When PtGeSe (space group Pca2₁) is calculated with r²SCAN, the elastic constant (C11) is 272 GPa, the elastic constant (C12) is 69.5 GPa, the elastic constant (C13) is 67.3 GPa, the elastic constant (C22) is 259 GPa, the elastic constant (C23) is 62.2 GPa and the elastic constant (C33) is 279 GPa.
When CuNiP₂O₇ (space group C2) is calculated with r2SCAN+U and HSE06, the elastic constant (C44) is 73.3 GPa, the elastic constant (C55) is 76.4 GPa, the elastic constant (C66) is 34.3 GPa, the elastic constant (C15) is 20.8 GPa, the elastic constant (C25) is 32.2 GPa and the elastic constant (C35) is 45.0 GPa.